r2SCAN predicts that Zn2AgFe [R-3m] has a reflectance at a wavelength of 450 nm of 51 %, a reflectance at a wavelength of 550 nm of 64 %, a reflectance at a wavelength of 633 nm of 66 % and a reflectance at a wavelength of 650 nm of 66 %.
r2SCAN predicts that In2ZnPdRh2Zr3 [Amm2] has a reflectance at a wavelength of 450 nm of 52 %, a reflectance at a wavelength of 550 nm of 56 %, a reflectance at a wavelength of 633 nm of 53 % and a reflectance at a wavelength of 650 nm of 54 %.
r2SCAN gives Zn3Pd4Y [R-3m] a reflectance at a wavelength of 450 nm of 45 %, a reflectance at a wavelength of 550 nm of 53 %, a reflectance at a wavelength of 633 nm of 66 % and a reflectance at a wavelength of 650 nm of 68 %.
r2SCAN predicts that SnZr4C2 [Cmcm] has a reflectance at a wavelength of 450 nm of 46 %, a reflectance at a wavelength of 550 nm of 44 %, a reflectance at a wavelength of 633 nm of 43 % and a reflectance at a wavelength of 650 nm of 43 %.
r2SCAN predicts that AlAu6AgSr2 [C2/m] has a reflectance at a wavelength of 450 nm of 59 %, a reflectance at a wavelength of 550 nm of 61 %, a reflectance at a wavelength of 633 nm of 63 % and a reflectance at a wavelength of 650 nm of 63 %.
r2SCAN predicts that Al5InSr3Ba2 [P-6m2] has a reflectance at a wavelength of 450 nm of 48 %, a reflectance at a wavelength of 550 nm of 52 %, a reflectance at a wavelength of 633 nm of 50 % and a reflectance at a wavelength of 650 nm of 49 %.
r2SCAN gives Pt2HfMg3 [Pmc2_1] a reflectance at a wavelength of 450 nm of 55 %, a reflectance at a wavelength of 550 nm of 59 %, a reflectance at a wavelength of 633 nm of 62 % and a reflectance at a wavelength of 650 nm of 63 %.
r2SCAN predicts that Hf6ZnSn2 [P-62m] has a reflectance at a wavelength of 450 nm of 47 %, a reflectance at a wavelength of 550 nm of 56 %, a reflectance at a wavelength of 633 nm of 55 % and a reflectance at a wavelength of 650 nm of 55 %.